Calculated properties

| Formula | Symmetry | Functional | Remark | Formation energy from the elements [eV per atom] |
|---|---|---|---|---|
| PbSbF5 | Cc | HSE06 | doubtful: it includes the strain energy of another functional's geometry | -2.4 |
| rubidium lead iodide (RbPbI3) | R-3c | HSE06 | - | -1.2 |